Task: estimate the r²SCAN+rVV10 result for initially bare InP(110), after adsorbing 0.7 HBr per nm² (1.47 nm² cell) (remark: from a provisional projection).
Answer: mean H-P ICOHP for added H bonded to 1 P -6.44 eV and mean BO(H–P) by ICOBI, added H bonded to 1 P 0.96